Relaxed structures from a DFT study of these cases:
- a 2-atom Pt cluster on monolayer 1T-PtSe2
- a single Pt adatom on monolayer 1T-PtSe2
- a 3-atom Pt cluster on monolayer 1T-PtSe2
- a 4-atom Pt cluster on monolayer 1T-PtSe2
- a 5-atom Pt cluster on monolayer 1T-PtSe2
- a 6-atom Pt cluster on monolayer 1T-PtSe2

They can include metastable forms and reference structures, such as a clean host or a free molecule. Learned potentials proposed many of the starting structures, and made any amorphous part.

A slab (Pt22Se32), relaxed in r2SCAN+rVV10:
54
Lattice="14.7368 0 0 7.3684 12.7624 0 0 0 21.2" pbc="T T F"
Se 7.364 2.195 1.934
Se 14.738 8.479 1.937
Se 16.615 11.739 1.949
Se 3.67 2.129 2.007
Se 11.064 2.129 2.012
Se 14.736 2.111 2.048
Se 5.533 5.316 1.971
Se 9.184 5.314 1.97
Se 12.853 5.305 2.013
Se 16.609 5.283 1.986
Se 7.337 8.489 1.998
Se 11.001 8.493 2.03
Se 18.475 8.484 1.983
Se 12.859 11.737 1.959
Se 9.212 11.684 2.081
Se 20.278 11.696 2.061
Pt 7.371 0.057 3.242
Pt 5.527 3.199 3.305
Pt 9.206 3.202 3.306
Pt 3.712 6.359 3.326
Pt 7.363 6.37 3.318
Pt 11.011 6.362 3.35
Pt 14.73 6.359 3.299
Pt 12.874 9.568 3.268
Pt 16.597 9.576 3.263
Pt 3.692 0.012 3.365
Pt 11.051 0.023 3.359
Pt 1.846 3.184 3.353
Pt 12.887 3.189 3.355
Pt 9.183 9.547 3.378
Pt 5.546 9.552 3.375
Pt 7.371 12.758 3.398
Se 14.741 10.71 4.483
Se 5.562 1.079 4.64
Se 9.182 1.082 4.634
Se 7.367 4.249 4.639
Se 16.581 7.437 4.566
Se 12.931 7.459 4.636
Se 18.402 10.624 4.638
Se 1.855 1.069 4.706
Se 12.885 1.073 4.704
Se 3.7 4.246 4.663
Se 11.032 4.245 4.671
Se 14.735 4.265 4.666
Se 5.536 7.417 4.675
Se 9.18 7.416 4.687
Se 7.368 10.62 4.72
Se 11.128 10.643 4.704
Pt 13.809 8.413 6.559
Pt 12.531 10.653 6.592
Pt 16.389 8.057 6.793
Pt 17.726 10.282 6.85
Pt 15.118 10.622 6.812
Pt 16.292 9.605 8.821

A slab (Pt22Se32, net moment 2 μB), relaxed in r2SCAN+rVV10:
54
Lattice="14.7368 0 0 7.3684 12.7624 0 0 0 21.2" pbc="T T F"
Se 11.203 2.23 1.563
Se 16.634 11.574 1.743
Se 7.328 2.242 1.911
Se 12.883 5.397 1.921
Se 11.015 8.559 1.946
Se 20.443 11.59 1.869
Se 12.763 11.655 1.863
Se 14.824 2.09 1.968
Se 16.611 5.322 2.041
Se 9.128 5.464 1.987
Se 7.381 8.475 2.006
Se 14.736 8.518 1.958
Se 18.443 8.492 2.041
Se 9.23 11.733 2.02
Se 3.772 2.151 2.092
Se 5.548 5.311 2.169
Pt 9.38 3.198 2.949
Pt 18.513 12.676 2.915
Pt 14.734 12.737 2.996
Pt 12.892 3.202 3.143
Pt 14.734 6.406 3.304
Pt 11.024 6.455 3.281
Pt 9.187 9.592 3.322
Pt 12.852 9.584 3.261
Pt 16.622 9.583 3.253
Pt 20.259 9.577 3.313
Pt 7.41 12.744 3.325
Pt 1.865 3.191 3.359
Pt 18.422 6.394 3.41
Pt 11.071 12.744 3.354
Pt 5.6 3.22 3.491
Pt 7.348 6.428 3.469
Se 9.377 1.046 4.091
Se 12.71 1.101 4.482
Se 11.037 4.289 4.516
Se 14.736 10.658 4.513
Se 5.678 0.952 4.636
Se 14.68 4.244 4.592
Se 12.891 7.475 4.615
Se 11.048 10.62 4.646
Se 1.861 1.068 4.701
Se 9.234 7.501 4.683
Se 16.553 7.499 4.66
Se 7.332 10.645 4.667
Pt 18.404 10.765 4.75
Se 3.662 4.253 4.75
Se 5.477 7.54 4.751
Se 7.055 4.529 5.13
Pt 9.04 3.323 5.648
Pt 14.885 12.601 5.947
Pt 10.786 1.367 6.102
Se 18.078 9.869 6.953
Pt 17.106 11.941 6.988
Pt 8.567 1.541 7.457

A slab (Pt22Se32), relaxed in PBEsol:
54
Lattice="14.8016 0 0 7.4008 12.8186 0 0 0 21.2933" pbc="T T F"
Se 3.759 2.058 2.028
Se 7.342 2.059 2.029
Se 11.065 2.109 1.989
Se 14.837 2.108 1.988
Se 5.55 5.34 2.043
Se 9.246 5.375 2.024
Se 12.951 5.383 2.029
Se 16.657 5.374 2.024
Se 12.953 11.732 2.025
Se 20.352 11.743 2.048
Se 7.409 8.561 2.067
Se 11.113 8.597 2.068
Se 14.791 8.597 2.068
Se 18.493 8.56 2.068
Se 9.316 11.742 2.067
Se 16.587 11.742 2.068
Pt 1.899 3.195 3.273
Pt 5.55 3.19 3.338
Pt 9.203 3.196 3.273
Pt 12.951 3.174 3.267
Pt 3.702 6.413 3.345
Pt 7.398 6.414 3.344
Pt 11.095 6.434 3.348
Pt 14.807 6.434 3.347
Pt 7.433 12.802 3.323
Pt 18.47 12.802 3.324
Pt 9.26 9.62 3.378
Pt 12.952 9.637 3.412
Pt 16.643 9.62 3.38
Pt 20.352 9.619 3.359
Pt 11.145 12.796 3.38
Pt 14.759 12.798 3.381
Se 11.067 4.243 4.523
Se 14.835 4.243 4.521
Se 12.951 1.042 4.555
Se 3.702 4.264 4.618
Se 7.399 4.265 4.617
Se 5.55 7.476 4.645
Se 1.808 1.135 4.677
Se 5.551 1.077 4.685
Se 9.297 1.138 4.679
Se 9.246 7.471 4.658
Se 12.952 7.47 4.683
Se 16.654 7.471 4.659
Se 7.404 10.694 4.653
Se 11.099 10.688 4.699
Se 14.803 10.689 4.699
Se 18.5 10.694 4.653
Pt 10.411 2.172 6.523
Pt 15.48 2.163 6.515
Pt 12.946 2.123 6.614
Pt 11.59 4.437 6.792
Pt 14.316 4.432 6.791
Pt 12.957 6.548 6.835

A slab (Pt22Se32), relaxed in rev-vdW-DF2:
54
Lattice="14.8747 0 0 7.4374 12.8819 0 0 0 21.3984" pbc="T T F"
Se 3.779 2.071 2.015
Se 7.379 2.071 2.017
Se 11.119 2.12 1.977
Se 14.912 2.12 1.975
Se 5.577 5.366 2.034
Se 9.287 5.396 2.011
Se 13.016 5.411 2.007
Se 16.743 5.398 2.011
Se 11.164 8.638 2.049
Se 9.359 11.798 2.049
Se 13.015 11.781 1.985
Se 20.452 11.8 2.036
Se 7.442 8.603 2.056
Se 14.868 8.637 2.052
Se 18.587 8.603 2.058
Se 16.672 11.799 2.053
Pt 1.908 3.21 3.295
Pt 9.248 3.21 3.298
Pt 13.016 3.195 3.285
Pt 7.47 12.866 3.341
Pt 18.562 12.867 3.344
Pt 5.578 3.204 3.359
Pt 3.721 6.445 3.366
Pt 7.434 6.445 3.365
Pt 11.149 6.468 3.359
Pt 14.882 6.467 3.361
Pt 9.305 9.669 3.394
Pt 13.015 9.688 3.42
Pt 16.726 9.669 3.397
Pt 20.452 9.668 3.383
Pt 11.203 12.856 3.384
Pt 14.827 12.856 3.386
Se 13.017 1.05 4.599
Se 11.125 4.274 4.563
Se 14.908 4.271 4.563
Se 1.819 1.139 4.732
Se 5.578 1.075 4.726
Se 9.337 1.139 4.735
Se 3.72 4.285 4.672
Se 7.436 4.286 4.673
Se 5.578 7.512 4.699
Se 9.295 7.508 4.707
Se 13.016 7.506 4.726
Se 16.735 7.508 4.71
Se 11.156 10.742 4.74
Se 14.873 10.743 4.742
Se 7.442 10.75 4.705
Se 18.589 10.751 4.708
Pt 10.466 2.128 6.637
Pt 15.579 2.126 6.643
Pt 13.022 2.073 6.718
Pt 11.641 4.422 6.864
Pt 14.401 4.42 6.867
Pt 13.023 6.552 6.901

A slab (Pt22Se32), relaxed in PBEsol:
54
Lattice="14.8016 0 0 7.4008 12.8186 0 0 0 21.2933" pbc="T T F"
Se 20.301 11.762 1.911
Se 11.09 2.143 2
Se 14.87 2.243 1.986
Se 9.228 5.308 1.991
Se 13.044 5.327 1.963
Se 7.38 8.498 1.961
Se 11.171 8.562 2.003
Se 9.324 11.798 2
Se 7.358 2.119 2.11
Se 5.493 5.326 2.143
Se 16.698 5.426 2.06
Se 18.427 8.471 2.07
Se 14.801 8.557 2.077
Se 16.607 11.735 2.073
Se 3.689 2.142 2.156
Se 12.939 11.731 2.162
Pt 14.792 0.057 3.189
Pt 11.151 6.373 3.226
Pt 20.314 9.612 3.233
Pt 11.097 0.002 3.29
Pt 9.251 3.198 3.33
Pt 12.969 3.215 3.277
Pt 7.401 6.394 3.344
Pt 14.815 6.41 3.35
Pt 9.268 9.615 3.253
Pt 3.691 0.004 3.446
Pt 5.538 3.199 3.446
Pt 16.657 3.267 3.376
Pt 12.962 9.579 3.423
Pt 16.635 9.606 3.386
Pt 14.795 12.81 3.421
Pt 18.484 6.407 3.479
Se 7.337 10.746 4.365
Se 12.972 1.068 4.543
Se 9.329 7.435 4.472
Se 9.289 1.073 4.643
Se 11.123 4.279 4.571
Se 14.78 4.282 4.636
Se 12.93 7.408 4.634
Se 18.536 10.689 4.599
Se 1.775 1.014 4.703
Se 5.548 1.058 4.742
Se 7.433 4.284 4.671
Se 16.617 7.489 4.719
Se 5.624 7.564 4.714
Se 11.042 10.613 4.712
Se 14.806 10.668 4.719
Se 3.683 4.267 4.756
Pt 7.377 10.522 6.634
Pt 8.988 12.489 6.631
Pt 9.137 7.757 6.716
Pt 6.574 8.116 6.803
Pt 10.021 10.145 6.774
Pt 8.245 9.178 8.617

A slab (Pt22Se32), relaxed in rev-vdW-DF2:
54
Lattice="14.8747 0 0 7.4374 12.8819 0 0 0 21.3984" pbc="T T F"
Se 13.103 5.349 1.948
Se 20.4 11.825 1.905
Se 11.143 2.152 1.993
Se 14.938 2.249 1.975
Se 9.275 5.331 1.982
Se 16.776 5.455 2.027
Se 7.415 8.54 1.951
Se 11.223 8.601 1.991
Se 9.366 11.856 1.991
Se 7.399 2.129 2.096
Se 3.707 2.154 2.135
Se 5.523 5.352 2.122
Se 18.523 8.518 2.05
Se 14.877 8.6 2.054
Se 13.004 11.79 2.142
Se 16.692 11.798 2.059
Pt 14.865 0.058 3.217
Pt 11.207 6.403 3.25
Pt 11.151 0.003 3.319
Pt 13.033 3.23 3.299
Pt 9.314 9.663 3.276
Pt 20.413 9.661 3.255
Pt 9.297 3.213 3.356
Pt 16.738 3.286 3.383
Pt 7.437 6.423 3.363
Pt 14.889 6.44 3.354
Pt 13.03 9.624 3.433
Pt 16.718 9.655 3.396
Pt 14.867 12.873 3.437
Pt 3.711 0.006 3.459
Pt 5.566 3.214 3.456
Pt 18.571 6.436 3.481
Se 7.372 10.797 4.414
Se 9.373 7.47 4.52
Se 13.036 1.076 4.601
Se 11.18 4.299 4.627
Se 9.33 1.077 4.7
Se 7.465 4.304 4.724
Se 14.857 4.306 4.678
Se 13.002 7.445 4.679
Se 18.623 10.739 4.652
Se 1.789 1.022 4.753
Se 5.575 1.065 4.789
Se 3.7 4.289 4.793
Se 16.699 7.524 4.755
Se 5.648 7.597 4.758
Se 11.103 10.667 4.754
Se 14.88 10.719 4.764
Pt 7.412 10.585 6.707
Pt 9.037 12.575 6.727
Pt 9.192 7.79 6.79
Pt 10.085 10.204 6.847
Pt 6.601 8.154 6.876
Pt 8.292 9.23 8.71
